formula & space group & functional & shear modulus [GPa] & tensile modulus [GPa] \\
\hline
tetradymite (Bi2Te2S) & - & r2SCAN+D4 & 17 & 42 \\
Rb2PbO2 & P-1 & r2SCAN+rVV10 & 12 & 30 \\
PtGe4 & Ccce & r2SCAN & 61 & 151 \\
praseodymium nickel antimonide (Pr12Ni6Sb) & Im-3, cubic & r2SCAN+rVV10 & 13 & 36 \\